Computed values

compound, symmetry, case, method, directionally averaged lattice contribution to the thermal conductivity at 300 K (MLFF + BTE) [W/m-K], "κ_L along the highest-κ_L direction (BTE, MLIP, 300 K) [W/m-K]", Boltzmann-transport lattice thermal conductivity κ_l along the poorest-conducting direction at 300 K from a machine-learned force field [W/m-K], "κ_ph anisotropy ratio (max/min, 300 K, MLFF + BTE)", "average isotopically pure lattice thermal conductivity at 300 K (BTE, machine-learning potential) [W/m-K]", "mean relative phonon linewidth at 300 K (BTE, machine-learning potential) [%]"
SrY4GeTe5, C2/m, temperature: 300, "Boltzmann equation in PET-MAD, on a structure that the potential relaxed and DFT didn't", 3.17, 4.22, 2.35, 1.80, 3.22, 1.79